Calculated properties

Au atom inserted into amorphous Si₂N₂O, average of the lowest-energy sites of the cells by HSE06 on r²SCAN geometries (remark: not checked against measurements; a learned potential made the glass) => E(1+/1-) - E_VBM 2.10 eV
wurtzite BeO (P63mc), interstitial H, net spin 0 μB at charge +1 and 1 μB at charge 0, in a metastable form at charge 0 by r²SCAN (remark: one charge is never the lowest (negative U); this method missed its lab check) => E(1+/0) - E_VBM 6.00 eV, E_CBM - E(1+/0) 2.56 eV
α-quartz O₂Si, substitutional boron impurity at the silicon site next to interstitial sodium (B_Si–Naᵢ), energetically preferred configuration in each charge state by HSE (remark: not checked against measurements) => E(1+/0) - E_VBM 1.13 eV, dε(+1/0)/dP, referenced to the VBM -69 meV/GPa, pressure coefficient of the (+1/0) transition level relative to the conduction band, as depth below the CBM 174 meV/GPa
F_S in free-standing puckered monolayer GeS by dielectric-dependent range-separated hybrid r²SCAN (remark: such values missed their lab check) => E(1+/0) - E_VBM 1.51 eV, E_CBM - E(1+/0) 1.95 eV, vacuum-referenced (+1/0) charge transition level -4.63 eV
YAG (Y3Al5O12) (Ia-3d), Co on Y's site by HSE (remark: less sure for a partly filled d or f shell; the carriers may be the host's own; a charge may not be stable; the host's gap may be too narrow; this method missed its lab check) => E(2+/1+) - E_VBM 0.41 eV, E_CBM - E(2+/1+) 5.87 eV
In adatom on freestanding monolayer 1T-PtS₂ by rev-vdW-DF2 (remark: depends on the cell's size; such values missed their lab check) => E(0/1-) - E_VBM 2.08 eV, E_CBM - E(0/1-) -0.32 eV, vacuum-referenced (0/-1) charge transition level -4.48 eV
tetragonal ordered Ga₀.₅Al₀.₅Sb (P-4m2, #115), substitutional platinum impurity at the gallium site (Pt_Ga), chemically ordered alloy by G₀W₀@r²SCAN + r²SCAN+rVV10 relaxation energies (remark: spin-orbit coupling matters here, and is left out; less sure for a partly filled d or f shell; a charge may not be stable; not converged with the cell's size; not checked against measurements) => E(1-/2-) - E_VBM 1.00 eV
single Ti atom inserted into an organosilicate glass network (SiCOH) with a 2:3 ratio of methyl groups to Si atoms, average of the lowest-energy sites of the cells by r²SCAN+rVV10 on r²SCAN geometries (remark: not checked against measurements; the glass is a bond-switching model) => E(2+/1+) - E_VBM 2.63 eV, E(1+/0) - E_VBM 3.91 eV
cristobalite-like GeSe₂ (I-42d, #122), interstitial titanium (Tiᵢ) by r²SCAN+rVV10 with HSE06 band edges (remark: a lower state may be missing; less sure for a partly filled d or f shell; a charge may not be stable; an unsure finite-size correction) => E(3+/2+) - E_VBM 0.23 eV, E_CBM - E(3+/2+) 2.14 eV
an extra Ir atom in amorphous SiOCN with 11% H, mean over cells' lowest sites by PBEsol on r²SCAN geometries (remark: not checked against measurements; the glass is a bond-switching model) => E(1+/0) - E_VBM 1.17 eV, E(0/1-) - E_VBM 2.13 eV
monoclinic Al₇BN₈ (Cm, #8), substitutional rhenium impurity at the boron site (Re_B), chemically ordered alloy by DD-RSH-CAM (remark: spin-orbit coupling matters here, and is left out; less sure for a partly filled d or f shell) => E(1+/0) - E_VBM 3.41 eV, E_CBM - E(1+/0) 2.49 eV, E(0/1-) - E_VBM 4.41 eV, E_CBM - E(0/1-) 1.48 eV, E(1-/2-) - E_VBM 5.17 eV, E_CBM - E(1-/2-) 0.73 eV
monoclinic HfO2 (P21/c), N on O's site next to Sc on Hf's site, in its lowest form at each charge by DD-r²SCAN (remark: the spin is unsure; not checked against measurements) => E(2+/1+) - E_VBM 1.86 eV, dε(+2/+1)/dP, referenced to the VBM 6 meV/GPa, pressure coefficient of the (+2/+1) transition level relative to the conduction band, as depth below the CBM 1 meV/GPa